DFT results

crystal, space group, theory, total magnetic moment per atom [Bohr magnetons per atom]
CuCrHfS4 (copper chromium hafnium sulfide), P21/m, r²SCAN, 0.4
intermetallic Y5ScZn4, Pmmm, r²SCAN, 0.1
SrCr6Ge6 (strontium chromium germanide), Amm2, r²SCAN, 0.0
intermetallic Cr2FeIr8, C2/m, r²SCAN, 0.0
Na2Mn2RhO6 (sodium manganese rhodium oxide), C2/m, r2SCAN+U, 0.6
Pu(PO4)F, Pnma, r²SCAN, 0.6
Cu2FeInSe4 (copper iron indium selenide), I-42m, r²SCAN, 0.0
intermetallic Co4Ni3, P63/m, r²SCAN, 1.3
intermetallic Y12Co6Pt, Im-3, r²SCAN, 0.0
MgGe2VO6, P21/c, r2SCAN+U, 0.0
KSr2NpO5 (potassium strontium neptunium oxide), Immm, r2SCAN+U, 0.0
GdSeBr, Pmmn, r2SCAN+rVV10, 0.0
SiB6, R-3m, r²SCAN, 0.1
Ag3AmS3 (silver americium sulfide), R-3, r²SCAN, 0.9
RbTl2USe4 (rubidium thallium uranium selenide), P2/m, r2SCAN+rVV10, 0.0
C6H18CoHgN4S5Sb2, P-1, r2SCAN+rVV10, 0.0
Pb2CuO2IBr, Cm, r2SCAN+rVV10, 0.0
Y2Sn, Pnma, r²SCAN, 0.0
Sc3VC3 (scandium vanadium carbide), Cmcm, r²SCAN, 0.0
intermetallic VCr2Ga2, C2/m, r²SCAN, 0.0
Hf3NbZn4, P4/mmm, r²SCAN, 0.0
intermetallic Ba4InBi, C2/c, r²SCAN, 0.1
KCuAsO4, I-4, r²SCAN, 0.1
intermetallic ScVRh4Ga2, P4/mmm, r²SCAN, 0.2
V2Pd9Au, P4/mmm, r²SCAN, 0.0
USbAs, P4/nmm, r²SCAN, 0.0
MgPd12Au3, P4/mmm, r²SCAN, 0.1
ScTi4Te8, R-3m, r2SCAN+rVV10, 0.0
La2Co3As4 (lanthanum cobalt arsenide), P-4m2, r²SCAN, 0.1
AgSBr3, P-1, r2SCAN+rVV10, 0.1
YPtCrO6 (yttrium platinum chromium oxide), P-31c, r²SCAN, 0.1
CoPt5As (cobalt platinum arsenide), P4/mmm, r²SCAN, 0.0